Simulation summary

r2SCAN predicts that O substituting for N (next to 2 In and 4 Sc) in YSc2In3N6 [Pmmm] (1 in 12) has a ΔE_sub of -2.50 eV.
PET-MAD-S 1.6 (machine-learned potential) predicts that the neutral Nb vacancy (V_Nb) in NbWMo2Si8 [P4/mmm, #123] (48-atom host supercell, chemical potentials taken from the elemental phases) has an E_form of 4.68 eV.
r²SCAN+rVV10 gives cobalt tellurite (CoTeO3) [Pnma, #62] (remark: not the ground state) a net spin moment of 0.60 μB/atom.
HSE06 gives the neutral Ga vacancy (V_Ga) in SrZn3Ga [I4mm, #107] (cell size N_atoms = 25) a mean density of states in a window of roughly ±0.4 eV centred on E_F of 0.379 states/eV per atom.